{"formula": "O vacancy at the 180° domain boundary on the (100) plane in polar Pca2₁ ZrO2", "case": "with the tetragonal pattern kept and the polar layers in register, charge 0, defect at (0.25, 0.75, 0.25) of the non-polar parent's cell, 3-fold O site, one defect per 51 Å² of wall, wall moving with oxygen staying in its cation tetrahedron", "xc": "LDA on r2SCAN+rVV10 geometries", "remark": "not checked against measurements; depends on the cell's width", "total barrier to moving the same area of domain wall with no defect present [eV]": 0.186}